{"formula": "Lu3Ru", "sg": "Pnma", "case": "r2SCAN structure, axes c < a < b", "xc": "r2SCAN meta-GGA", "ballistic conductance per unit area across the (001) plane [×10¹⁵ S/m²]": 0.189, "ballistic conductance per unit area across the (100) plane [×10¹⁵ S/m²]": 0.164, "ballistic conductance per unit area across the (010) plane [×10¹⁵ S/m²]": 0.246, "ballistic conductance per unit area across the (110) plane [×10¹⁵ S/m²]": 0.197, "ballistic conductance per unit area across the (101) plane [×10¹⁵ S/m²]": 0.182, "ballistic conductance per unit area across the (011) plane [×10¹⁵ S/m²]": 0.203}
{"formula": "N2H4 adsorbed on Rh(111) precovered with 4.0 NH per nm²", "case": "1.01 nm² cell", "xc": "optB88-vdW//rev-vdW-DF2", "remark": "the same calculation in rev-vdW-DF2 missed its lab check on clean surfaces", "adsorption energy E_ads (negative = bound) [eV]": -1.22, "ΔΔE_ads vs. clean surface (positive = weaker binding) [eV]": 0.30}
{"formula": "a 3-atom Ti cluster on monolayer 1T-HfS2", "case": "lowest flat-lying form", "xc": "r2SCAN+rVV10", "minimum Ti-Ti interatomic distance in the cluster [Å]": 3.20, "d_min to surface S [Å]": 2.31, "overall charge state of the cluster from Bader charge analysis [e]": 3.31, "net Hirshfeld spin moment of the cluster [μB]": 2.7, "cluster–support adhesion energy, E_adh (gas-phase cluster fixed in the adsorbed geometry as reference, positive for binding) [eV]": 9.63}
{"formula": "amorphous In-Ga mixed oxide with a molar In-to-Ga ratio of 1:2", "case": "O atom (bonded to 1 In and 2 Ga; 3.13 Å from the defect) at an O vacancy (charge 0; the missing O was bonded to 1 In and 2 Ga; nearest metals Ga at 1.6 Å, Ga at 1.7 Å, In at 2.2 Å, In at 3.3 Å and Ga at 3.5 Å)", "xc": "r2SCAN meta-GGA", "remark": "such values missed their lab check; a learned potential made the glass", "NQCC C_Q for ¹⁷O [MHz]": 4.63, "asymmetry parameter η of the electric field gradient tensor": 0.69}